With rev-vdW-DF2, we obtain for cubic N8 Si5 Sn1 (F-43m, No. 216) a volume of 9.2 Å³ per atom.
With r²SCAN+D3(BJ), we obtain for AuSn2Sb3 (Cc) (remark: doubtful: it includes the strain energy of another functional's geometry) a formation energy of 0.02 eV per atom.
Calculations on monoclinic Ag5 Au3 (P2/m, No. 10) with MACE-MPA-0 (machine-learned potential) yield a volume of 18.0 Å³ per atom.
With PET-OMat-S (machine-learned potential), we obtain for tetragonal In2 N5 Sc2 Y1 (I4/mmm, No. 139) a shear modulus (Hill average) of 107.6 GPa, a Young's modulus (Hill average) of 264.8 GPa, an elastic constant C11 of 329.4 GPa, an elastic constant C12 of 60.59 GPa, an elastic constant C13 of 104.2 GPa and an elastic constant C33 of 277.8 GPa.
Calculations on monoclinic Au2 Cd1 S3 Si1 Te1 (Cm, No. 8) with PBEsol (remark: doubtful: it relaxed to a cell whose proportions differ from the given one's by over 8%) yield a volume of 22.8 Å³ per atom.
With MACE-MPA-0 (machine-learned potential), we obtain for orthorhombic Ge1 Hf1 Pt1 (Pnma, No. 62) (+1% biaxial strain in the (010) plane) a volume of 17.2 Å³ per atom.
Calculations on InGa5Te3Se3 (Cm) with PET-OMat-S+D3(BJ) (machine-learned potential) (remark: without LO-TO splitting) yield a highest zone-center phonon of 281 cm⁻¹.
With r2SCAN, we obtain for orthorhombic Hf4 S1 Te1 (Amm2, No. 38) a volume of 21.5 Å³ per atom.
Calculations on Sc3Ir2Ag3 (P-62m) with SevenNet-l3i5 (machine-learned potential) yield a shear modulus (Hill average) of 33.83 GPa, a Young's modulus (Hill average) of 92.21 GPa, an elastic constant C11 of 174.5 GPa, an elastic constant C12 of 95.84 GPa, an elastic constant C13 of 88.22 GPa and an elastic constant C33 of 129.4 GPa.
Calculations on orthorhombic Au3 Mo2 Ni3 (Pmmn, No. 59) (on the lattice of Mo2Pd3Au3) with SOGGA11 yield a magnetic moment of 0.14 μB per atom.
Calculations on hexagonal Ni3 Sn1 (P63/mmc, No. 194) with PBEsol+DMFT yield a largest lasting moment of a d shell in the paramagnet of 0.087 μB, a largest instantaneous moment of a d shell of 0.985 μB and a mass enhancement of the quasiparticles of 1.517.
Calculations on orthorhombic Mn2 N3 Sr1 (Cmcm, No. 63) (-2.25% biaxial strain in the (010) plane) with r2SCAN yield a volume of 13.5 Å³ per atom.
With r2SCAN, we obtain for trigonal Pb4 S1 Sn2 Te5 (P3m1, No. 156) (remark: without LO-TO splitting) a highest zone-center phonon of 184 cm⁻¹.
With PBEsol+SOC, we obtain for trigonal In2 Mg1 S3 (P-3m1, No. 164) (on the lattice of MgY2S3) a density of states within about 0.2 eV of the Fermi level of 0.367 states/eV per atom.
With Stillinger-Weber (force field), we obtain for orthorhombic S1 Te2 Zn3 (Imm2, No. 44) a shear modulus (Hill average) of 31.93 GPa, a Young's modulus (Hill average) of 85.00 GPa, a Poisson's ratio (Hill average) of 0.331, a longitudinal speed of sound in a polycrystal of 4.902 km/s, a transverse speed of sound in a polycrystal of 2.464 km/s and an elastic Debye temperature of 279.7 K.
With rVV10, we obtain for triclinic C5H6N2O4 (P-1, No. 2) (at 6 GPa) (remark: doubtful) a hole mass (harmonic mean over directions) of 4.360 m_e.
When Ne (solid, Fm-3m) is measured, the band gap is 21.4 eV (between occupied and unoccupied single-particle bands). With HSE06+D3, we obtain for cubic Ne (Im-3m, No. 229) a computed band gap of 14.69 eV.
With PBEsol+D3(BJ), we obtain for tetragonal Cd1 Li2 Si1 Te4 (I-42m, No. 121) a lowest optical phonon at the zone centre (negative if imaginary) of 35.64 cm⁻¹.
Experimentally, unstrained Gd3Al5O12 (garnet, Ia-3d) has an optical gap of 5.87 eV (UV/vis absorption). With HSE06, we obtain for Gd3Al5O12 garnet (on the lattice of Gd3Ga5O12) a computed band gap of 5.75 eV.
With r2SCAN, we obtain for L12 TaIr3 (Pm-3m) a bulk modulus of 351 GPa.
Calculations on hexagonal In1 Pu1 Rh1 (P-62m, No. 189) with HSE06 (remark: not the ground state) yield a volume of 21.9 Å³ per atom.
Calculations on cubic Pb1 Te4 Zn3 (P-43m, No. 215) (on the lattice of Cd3PbTe4) with PBEsol yield a bulk modulus of 19 GPa.
Calculations on TaHf2S3Se3 (Cm) (on the lattice of TaPt2S3Se3) with vdW-DF-C09 yield a density of states within about 0.2 eV of the Fermi level of 0.307 states/eV per atom.
Calculations on MgCd3Se3Te (P3m1) with PBEsol yield a bulk modulus of 47 GPa.